Computed values

## orthorhombic Ca2Ge
r²SCAN+rVV10 results
magnetic moment: 0.00 μB/atom

## Ca2Rh3Zn (R-3m, No. 166), (0001) surface
DFT (r2SCAN) results
adsorption energy of whole N2 in r2SCAN: -1.36 eV

## MgCuAl3 (Pnma)
r²SCAN+rVV10 results
elongation of the equilibrium shape: 1.07
flatness of the equilibrium shape: 1.09
share of the equilibrium shape on its main form of face: 28 %
mean surface energy of the equilibrium shape: 1.164 J/m²
formation energy of a 5 nm particle: 0.049 eV per atom
sphericity of the equilibrium shape: 0.96

## KAg2Te2 (P21/m, No. 11), (1 1 -1) surface
r²SCAN+rVV10 results
surface energy: 0.42 J/m2

## Mn3WO6 (R-3)
r²SCAN+U+rVV10 results
bulk modulus: 140 GPa

## BaAl2Te4 (P4/nbm, No. 125)
derived from a search for surface states (r²SCAN+rVV10) results
share of the crystal's semilocal gap that the face keeps: 100 %

## BaSr2(AsO4)2 (R-3m)
hybrid DFT (HSE06) results
formation energy: -2.36 eV/atom

## TaBe8Sn3Si4As16 (I-4, No. 82)
DFT (r2SCAN) results
density: 4.86 g/cm³
energy above competing phases: 83 meV/atom
cohesive energy: 3.72 eV/atom

## UFeGa5 (P4/mmm)
DFT (r2SCAN) results
volume: 17.6 Å³/atom

## BiPS4 (Ibca, No. 73)
r²SCAN+rVV10 results
depth of the self-trapped hole's level: 1.02 eV
hole self-trapping energy: 0.22 eV

## La2Fe2Co15 (R-3m, No. 166)
DFT (r2SCAN) results
volume: 13.3 Å³/atom

## La3BiO6 (Pbca), no spin
DFT (r2SCAN) results
volume: 18.2 Å³/atom

## TmCoGe2 (Cmcm, No. 63), (0 0 1) surface, spin-unpolarized
DFT (r2SCAN) results
work function: 4.27 eV

## Sn4GeTe4Se (R3m, No. 160), (11-20) surface
DFT (r2SCAN) results
surface energy: 0.27 J/m2

## GeSi15S32 (I-4)
B3LYP results
computed band gap with spin-orbit coupling: 4.28 eV
density: 2.18 g/cm³
energy above competing phases: 69 meV/atom

## SrCaHf2O6 (Imm2, No. 44)
DFT (r2SCAN) results
electronic permittivity by r2SCAN: 4.08

## Gd4Si3S12 (P21/c, No. 14), neutral silicon-site vacancy (V_Si), at the Si-rich extreme
DFT (r2SCAN) results
formation energy: 3.73 eV

## AgInMo2O8 (C2, No. 5)
hybrid DFT (HSE06) results
volume: 12.5 Å³/atom

## CaTaO2N (Pna21)
hybrid DFT (HSE06) results
formation energy: -2.45 eV/atom

## MgMnTe2 (Pna21, No. 33)
r²SCAN+rVV10 results
bulk modulus: 40 GPa

## MgBe4Te5 (P3m1, No. 156)
G0W0 from r²SCAN (with r²SCAN's spin-orbit coupling added) results
computed least direct gap by G0W0 with spin-orbit coupling: 3.16 eV
computed excess of the least direct gap over the band gap by G0W0 with spin-orbit coupling: 0.40 eV

## Ca5Ge3 (I4/mcm, No. 140)
DFT (r2SCAN) results
shear modulus: 30 GPa
Young's modulus: 73 GPa

## half-Heusler NbCoSb (F-43m)
DFT (r2SCAN) results
shear modulus: 58 GPa
Young's modulus: 156 GPa

## Pr2HoSi2 (P4/mbm, No. 127), (2 2 1) surface
DFT (r2SCAN) results
surface energy: 1.26 J/m2